DFT results

When KCrSn2O6 in P63/mcm is calculated with r2SCAN meta-GGA, the volume is 16 Å3/atom.
When Eu(NH2)2 in I41/amd is calculated with r2SCAN meta-GGA, the theoretical E_gap is 0.0 eV.
We ran r2SCAN meta-GGA on Nb2Co3Ni in P63/mmc and found that its highest magnetic moment on any atom is 1.79 μ_B, its μ_0M_s is 0.96 T, its absolute spin polarisation at the Fermi level is 5 % and its min(E_non-FM) − EFM is 26 meV per magnetic atom.
When LaLuTeSe2 in Cmcm is calculated with r2SCAN meta-GGA, the theoretical E_gap is 0.4 eV.
When Ga2Te3 (gallium sesquitelluride) in Cc is calculated with HSE06 hybrid DFT, the theoretical minimum vertical gap between the valence and conduction bands is 1.54 eV.
When Sc5Pb3C in P63/mcm is calculated with DFT (PBE), the volume is 22 Å3/atom.
We ran r2SCAN+rVV10 on SrHfS2 in P63/mmc and found that its bulk modulus is 100 GPa.
We ran a learned potential, on a structure that the potential relaxed and DFT didn't on Y2Hg in P63/mmc and found that its mean atomic volume of the structure optimised with a machine-learned potential and not with DFT is 26.63 Å3/atom, its formation energy from a machine-learning potential on its own relaxed structure without DFT relaxation is -0.445 eV/atom and its machine-learned force field energy above the hull of competing phases (MLFF-optimised geometry, not optimised by DFT) is 69 meV per atom.
We ran r2SCAN meta-GGA on TaIrSi in Pnma and found that its shear modulus of elasticity is 139 GPa and its Young's modulus is 358 GPa.
We ran r2SCAN meta-GGA on Ba3Os2Tc2O12 in R-3m and found that its net spin moment is 0.0 μB/atom.
When ScCrB4 in Cmmm is calculated with DFT (PBE), the theoretical E_gap is 0.0 eV.
We ran DFT (PBE) on HfGeTe in P4/nmm (no spin) and found that its heat of formation is -0.7 eV/atom.
When CuMn2F6 in C2/m is calculated with r2SCAN+U, the volumetric mass density is 4.35 g/cm3.
When Sc9Ni2Sb9 in P-1 (no spin) is calculated with r2SCAN meta-GGA, the volumetric mass density is 5.68 g/cm3, the cohesive energy is 4.46 eV/atom and the D(EF) is 0.19 per eV per atom.
When NaEu2InS4 in I-42m is calculated with r2SCAN+rVV10, the theoretical E_gap is 0.0 eV.
When BiMnO2F2 in C2/c is calculated with r2SCAN+rVV10, the volume is 13 Å3/atom.
When Mn3Ni4Cu2Al3 in Immm is calculated with PBE with spin-orbit coupling in second variation, the magneto-crystalline anisotropy coefficient K within GGA-PBE is 0.01 MJ/m³, the MAE per magnetic atom (PBE) is 0.001 meV and the GGA-PBE orbital moment μL of the atom with the largest local moment is 0.012 μ_B.
When LaCuMgS3 in Cmcm is calculated with r2SCAN+rVV10, the volumetric mass density is 4.69 g/cm3, the formation energy with respect to competing phases is 18 meV per atom and the cohesive energy is 4.92 eV/atom.
We ran DFT (PBE) on Li2AlB2 in P-6m2 and found that its volumetric mass density is 1.67 g/cm3, its formation energy with respect to competing phases is 111 meV per atom, its cohesive energy is 3.94 eV/atom and its D(EF) is 0.25 per eV per atom.
When Eu2O2Te in I4/mmm is calculated with r2SCAN meta-GGA, the volumetric mass density is 7.27 g/cm3, the cohesive energy is 5.15 eV/atom and the D(EF) is 1.03 per eV per atom.
We ran DFT (PBE) on triclinic CaGe2O5 and found that its net spin moment is 0.0 μB/atom.
When EuZnSn in Pnma is calculated with r2SCAN meta-GGA, the volumetric mass density is 7.49 g/cm3, the formation energy with respect to competing phases is 8 meV per atom, the cohesive energy is 2.92 eV/atom and the D(EF) is 0.30 per eV per atom.
When FeClF in P21 is calculated with a study of an altermagnet's splitting in HSE06 (with r2SCAN+U's k-mesh correction) (remark: from a coarse k-mesh), the average altermagnetic splitting ⟨ΔE⟩ from HSE06 is 0.020 eV.
We ran DFT (HSE06) on Ni(OH)3 (nickelic hydroxide) in R3 (start: HSE06) and found that its Eg (HSE06 starting point for G₀W₀) is 2.18 eV.